Computed values

According to B2GP-PLYP-D3(BJ)//ωB97X-D3(BJ), the gas-phase dissociative electron attachment e⁻ + SiCl2(OEt) → SiCl(OEt) + Cl⁻ (remark: not checked against measurements) has a thermochemical threshold energy at 0 K of -0.83 eV. At the r²SCAN+rVV10//rev-vdW-DF2 level, loss of one H atom from adsorbed SiHN(CH$_3$)$_2$ to the surface, forming SiN(CH$_3$)$_2$* and H*, on Si-terminated Mo$_3$Si(110) (remark: the same calculation in rev-vdW-DF2 missed its lab check; the top lies below the separated reactants or products) shows an activation barrier from the adsorbed reactant of 0.23 eV.